| Compound | Symmetry | Theory | Remark | Mixing energy relative to CaCu$_{5}$ and CaPt$_{5}$ in the P6/mmm structure [meV per atom] |
|---|---|---|---|---|
| CaCu2Pt3 | Cmmm | PBE | doubtful: it includes the strain energy of another functional's geometry | -86.72 |